Q: What does PBEsol give for URb2Br6 (Fm-3m) (+4.5% (001) biaxial strain)?
A: The density is 4.455 g/cm³, the mean distance to the nearest neighbour is 2.987 Å, the shortest distance from Rb to its first shell of neighbours is 3.831 Å, the longest distance from Rb to its first shell of neighbours is 4.011 Å and the strain normal to the (001) plane is -5.005 %.

Q: What does HSE06 give for SnNaF2Br (P21/m)?
A: The density is 4.048 g/cm³, the mean distance to the nearest neighbour is 2.374 Å, the lattice constant a is 6.686 Å, the lattice constant b is 4.031 Å, the lattice constant c is 8.076 Å and the β of the conventional cell is 101.9 °.

Q: What does r2SCAN+D3(BJ) give for AgNCO (Pm)?
A: The density is 4.591 g/cm³ and the mean distance to the nearest neighbour is 1.454 Å.

Q: What does PBEsol give for AuCaAs (P-6m2)?
A: The density is 7.776 g/cm³, the mean distance to the nearest neighbour is 2.748 Å, the lattice constant a is 4.340 Å, the lattice constant c is 4.084 Å and the mean distance from the Au site to its 3 nearest neighbours is 2.506 Å.

Q: What does r2SCAN give for Zr5N4 (I4/m)?
A: The density is 7.017 g/cm³, the mean distance to the nearest neighbour is 2.223 Å, the lattice constant a is 7.248 Å, the lattice constant c is 4.614 Å and the mean distance from the Zr site to its first shell of neighbours is 2.285 Å.

Q: What does PBEsol give for Al2Au2SeS3 (C2)?
A: The density is 6.209 g/cm³, the mean distance to the nearest neighbour is 2.312 Å, the lattice constant b is 5.734 Å, the lattice constant c is 5.663 Å and the β of the conventional cell is 118.0 °.

Q: What does PBEsol give for Co2Cr4CAs (P-3m1)?
A: The density is 7.912 g/cm³, the mean distance to the nearest neighbour is 2.230 Å, the lattice constant a is 2.682 Å, the lattice constant c is 13.90 Å and the mean distance from the Co site to its 12 nearest neighbours is 2.568 Å.

Q: What does r2SCAN give for Pt3Pd5V4 (C2)?
A: The density is 12.82 g/cm³, the mean distance to the nearest neighbour is 2.661 Å, the lattice constant a is 9.014 Å, the lattice constant b is 8.328 Å, the lattice constant c is 4.650 Å and the β of the conventional cell is 101.3 °.

Q: What does r2SCAN+D3(BJ) give for C2H7N3S2 (P-1) (under 3 GPa pressure)?
A: The density is 1.882 g/cm³, the mean distance to the nearest neighbour is 1.189 Å, the shortest distance from N to its first shell of neighbours is 1.027 Å, the longest distance from N to its first shell of neighbours is 1.442 Å and the change in volume is -9.979 %.

Task: estimate the PBEsol result for Mg2KBO3F2 (R32).
Answer: density 2.069 g/cm³, mean distance to the nearest neighbour 1.762 Å, lattice constant a 4.889 Å, lattice constant c 21.45 Å and mean distance from the Mg site to its 4 nearest neighbours 1.920 Å

Q: What does r2SCAN give for Pb4S2SeTe (I-42m)?
A: The density is 5.762 g/cm³, the mean distance to the nearest neighbour is 2.909 Å, the lattice constant a is 6.885 Å, the lattice constant c is 13.37 Å and the mean distance from the Pb site to its 4 nearest neighbours is 2.958 Å.

Task: estimate the r2SCAN result for Bi2CoZr2Hf4 (Amm2).
Answer: density 11.79 g/cm³, mean distance to the nearest neighbour 2.822 Å, lattice constant a 3.638 Å, lattice constant b 13.58 Å, lattice constant c 7.833 Å and mean distance from the Co site to its 9 nearest neighbours 2.740 Å

Q: What does PBEsol give for In4Cu4AgPt3 (P3m1)?
A: The density is 12.32 g/cm³, the mean distance to the nearest neighbour is 2.649 Å, the lattice constant a is 4.436 Å, the lattice constant c is 11.13 Å and the mean distance from the Pt site to its first shell of neighbours is 2.909 Å.

Task: estimate the rev-vdW-DF2 result for PbAs2O2F8 (P-1).
Answer: density 4.606 g/cm³, mean distance to the nearest neighbour 1.792 Å, lattice constant a 5.710 Å, lattice constant b 5.838 Å, lattice constant c 6.215 Å and mean distance from the As site to its first shell of neighbours 1.653 Å

Task: estimate the r2SCAN result for Sn2LiLu (P4/nmm).
Answer: density 7.662 g/cm³, mean distance to the nearest neighbour 2.940 Å, lattice constant a 4.329 Å, lattice constant c 9.699 Å and mean distance from the Li site to its 12 nearest neighbours 3.032 Å

Q: What does r2SCAN give for PtCaN (P42/mmc)?
A: The density is 8.178 g/cm³, the mean distance to the nearest neighbour is 2.124 Å, the lattice constant a is 3.783 Å, the lattice constant c is 7.071 Å and the mean distance from the Ca site to its 4 nearest neighbours is 2.589 Å.